Q: What does r2SCAN+rVV10 give for the reaction O-Pd(acac)* + H2 → O-PdH* + Hacac (co-reactant's ligand exchange; following O-H* + Pd(acac)2 → O-Pd(acac)* + Hacac; the grafted Pd is bonded to one O and one OH of the surface) on α-cristobalite SiO2(101) with 4.9 single silanols per nm² (1.63 nm² cell) (remark: charges from the smooth valence density)?
A: The AIM charge of the reacting Pd atom in the transition structure is 0.95 e.